{"compound": "monoclinic CuNb₆Ni₂Pt₃", "space_group": "C2/m", "method": "r²SCAN", "remark": "without LO-TO splitting", "highest Γ-point phonon frequency [cm^-1]": 267}
{"compound": "rhombohedral Hf₂N₆TaV₃", "space_group": "R32", "system": "same cell size and shape as Hf₂TaNb₃N₆", "method": "GGA-PBEsol", "electronic density of states near the Fermi level (within about 0.4 eV) [states/eV per atom]": 0.489}
{"compound": "rhombohedral Hg₂Li₂PSb", "space_group": "R3m", "system": "uniaxial strain ε = -1.5% along [1-100]", "method": "LDA", "electronic density of states near the Fermi level (within about 0.2 eV) [states/eV per atom]": 0.108, "E_strained − E_unstrained [meV atom⁻¹]": 0.886, "uniaxial stress (tension positive) [GPa]": -0.895}
{"compound": "Cd3Zn2STe4", "space_group": "R3m", "method": "PET-OMAD-S+D3(BJ) (machine-learned potential)", "bulk modulus B_0 [GPa]": 51}
{"compound": "triclinic HfO₆TiW", "space_group": "P1", "method": "MS-B86bl", "remark": "doubtful: it includes the strain energy of another functional's geometry", "mixing enthalpy with respect to C2 WTi₂O₆ and C2 WHf₂O₆ [meV atom⁻¹]": 13.82}
{"compound": "rhombohedral CaP₂Ta", "space_group": "R-3m", "method": "GGA-PBEsol", "bulk modulus B_0 [GPa]": 106}
{"compound": "La2Cu2GeSn", "space_group": "P-6m2", "method": "LDA", "formation enthalpy [eV atom⁻¹]": -0.61}
{"compound": "Zr2AuC", "space_group": "R-3m", "method": "GGA-PBEsol", "electronic density of states near the Fermi level (within about 0.2 eV) [states/eV per atom]": 0.886, "mean magnitude of the group velocity on the Fermi surface [10⁵ m/s]": 2.802, "Hill-averaged shear modulus G_H [GPa]": 71.62, "Young's modulus E in the Hill approximation [GPa]": 186.9, "elastic stiffness c11 [GPa]": 260.4, "elastic stiffness c12 [GPa]": 87.59}
{"compound": "trigonal C₂Ga₂Mn₃V", "space_group": "P3m1", "method": "GGA-PBEsol", "remark": "without LO-TO splitting", "highest Γ-point phonon frequency [cm^-1]": 711}
{"compound": "CaPbSe2", "space_group": "R-3m", "method": "GGA-PBEsol", "θ_D^el [K]": 242.8}
{"compound": "Ti2N2S", "space_group": "P-3m1", "method": "r²SCAN", "density [g/cc]": 4.262, "average nearest-neighbor distance [Å]": 2.131, "lattice constant a [Å]": 3.384, "c [Å]": 6.122, "average nearest-neighbor distance at the 4-coordinate Ti site [Å]": 2.006}
{"compound": "tetragonal CInLa", "space_group": "P4/nmm", "method": "GGA-PBEsol", "formation enthalpy [eV atom⁻¹]": 0.39}
{"compound": "Ca3S2Se", "space_group": "Immm", "method": "r²SCAN", "density [g/cc]": 3.011, "average nearest-neighbor distance [Å]": 2.860, "lattice constant a [Å]": 4.086, "lattice constant b [Å]": 5.791, "c [Å]": 12.27, "average nearest-neighbor distance at the 6-coordinate Ca site [Å]": 2.893}
{"compound": "monoclinic Ag₂Au₃Cu", "space_group": "C2/m", "method": "r²SCAN", "speed of sound (longitudinal, polycrystalline) [km/s]": 3.419, "v_t (polycrystal) [km/s]": 1.343, "θ_D^el [K]": 178.0}
{"compound": "rhombohedral zirconium ditelluride", "space_group": "R-3m", "system": "at 1.5 gigapascals", "method": "r2SCAN+D3(BJ)", "volume [A^3/atom]": 30.3}
{"compound": "trigonal CaINSr", "space_group": "P-3m1", "method": "AM05", "remark": "without LO-TO splitting", "highest Γ-point phonon frequency [cm^-1]": 438}
{"compound": "MgZn2SSe2", "space_group": "I-4m2", "system": "+3% biaxial strain in the (100) plane", "method": "GGA-PBEsol", "lowest Γ-point phonon frequency excluding acoustic modes (imaginary reported as negative) [cm^-1]": 63.55, "isotropic average of the lattice thermal conductivity tensor at 300 K [W m⁻¹ K⁻¹]": 10.74, "in-plane (⊥ c) lattice thermal conductivity at 300 K [W m⁻¹ K⁻¹]": 12.21, "average lattice thermal conductivity of the isotopically pure crystal at 300 K [W m⁻¹ K⁻¹]": 11.14}
{"compound": "tetragonal AgAlZr₂", "space_group": "P4/mmm", "system": "+1.5% uniaxial deformation along [110], cell otherwise fixed", "method": "r²SCAN", "remark": "doubtful: the average over energy may be far from the value at the Fermi level itself, and can even change the other way", "electronic density of states near the Fermi level (within about 0.2 eV) [states/eV per atom]": 0.814}
{"compound": "orthorhombic silicon carbide", "space_group": "Pnnm", "system": "at 9 gigapascals", "method": "r²SCAN", "lattice constant a [Å]": 5.023, "lattice constant b [Å]": 5.482, "c [Å]": 3.030, "density [g/cc]": 3.192, "average nearest-neighbor distance [Å]": 1.732, "shortest C–neighbor distance in the first coordination shell [Å]": 1.591, "expt.": "SiC (alpha, wurtzite, P63mc) at ambient pressure: density 3.21 g/cm³ (300 K)"}
{"compound": "Rh2CuAl", "space_group": "P4/mmm", "method": "PBEsol+SOC", "electronic density of states near the Fermi level (within about 0.2 eV) [states/eV per atom]": 0.996}
{"compound": "orthorhombic Ag₂HgSe₂SiTe₂", "space_group": "Fmm2", "method": "PET-OMAD-S (machine-learned potential)", "formation enthalpy [eV atom⁻¹]": -0.13}
{"compound": "cubic CdF₆Rb₂Zn", "space_group": "Fm-3m", "method": "AM05", "volume [A^3/atom]": 15.8}
{"compound": "rhombohedral Cd₅S₂Se₂Te", "space_group": "R3m", "method": "r²SCAN", "computed smallest direct gap [eV]": 0.350}
{"compound": "IrNiSi4", "space_group": "P4/mmm", "method": "PET-OMat-S (machine-learned potential)", "lowest Γ-point phonon frequency excluding acoustic modes (imaginary reported as negative) [cm^-1]": 122.9}
{"compound": "trigonal HfOZr", "space_group": "P3m1", "method": "MACE-MPA-0 (machine-learned potential)", "lowest Γ-point phonon frequency excluding acoustic modes (imaginary reported as negative) [cm^-1]": 95.55}
{"compound": "trigonal Ge₃Pb₄Si", "space_group": "P3m1", "system": "(10-10) biaxial strain, ε = -2.25%", "method": "GGA-PBEsol", "computed bandgap [eV]": 0.00}
{"compound": "Mg5ZnO6", "space_group": "P-3m1", "method": "GGA-PBEsol", "computed smallest direct gap [eV]": 3.436}
{"compound": "RbO2Cl", "space_group": "Cmcm", "system": "+5.4% shear strain between [001] and [100]", "method": "MVS", "computed bandgap [eV]": 3.03}
{"compound": "tetragonal O₄SnTi", "space_group": "I4₁md", "method": "r²SCAN", "lowest Γ-point phonon frequency excluding acoustic modes (imaginary reported as negative) [cm^-1]": 79.15, "direction-averaged optical dielectric constant": 5.363, "orientationally averaged refractive index in the long-wavelength limit": 2.316, "birefringence Δn (n_e − n_o)": 0.152}
{"compound": "trigonal Ge₂O₆Ti", "space_group": "P-31m", "system": "same cell size and shape as TiSn₂O₆", "method": "GGA-PBEsol", "computed bandgap [eV]": 1.36}
{"compound": "La3Cd", "space_group": "Pm-3m", "method": "PET-MAD-S 1.6 (machine-learned potential)", "formation enthalpy [eV atom⁻¹]": -0.19}
{"compound": "hexagonal Ba₂OSb₂Zn₂", "space_group": "P6₃/mmc", "system": "same cell size and shape as Sr₂Zn₂Sb₂O", "method": "r²SCAN", "computed bandgap [eV]": 0.74}